- amorphous oxide with a metal composition of In:Ga:Zn = 5:1:6, O atom (of a hydroxyl; neighbours In at 2.24 Å (which has 6 O), In at 2.25 Å (5 O), Zn at 2.27 Å (5 O); H at 0.970 Å; 0.97 Å from the defect) at interstitial H (charge +1; as a hydroxyl; nearest metals In at 2.6 Å, In at 2.6 Å, Zn at 2.7 Å, Zn at 2.7 Å and In at 3.0 Å), broadening = 1 eV, energy calibrated to expt. ZnO peak: r2SCAN with a full core hole (remark: such values missed their lab check; a learned potential made the glass) onset of the O K-edge absorption (where the cross-section reaches 0.25 Mb) 533.14 eV, centroid of the O K-edge absorption (over 528 to 548 eV) 539.05 eV, peak energy of the O K-edge absorption (1st of 3 peaks) 535.2 eV, peak energy of the O K-edge absorption (2nd of 3 peaks) 538.0 eV, peak energy of the O K-edge absorption (3rd of 3 peaks) 542.3 eV
- Ag substituting for Al at the Σ5 (310)[001] symmetric tilt grain boundary in θ-CuAl2, 2.2 solute atoms/nm²: DFT-r2SCAN (remark: may include another fault beside the boundary) shortest Ag-Al distance 2.69 Å, shortest Ag-Cu distance 2.93 Å, Bader charge of the Ag solute -0.67 e, expansion normal to the boundary, relative to the clean one 0.01 Å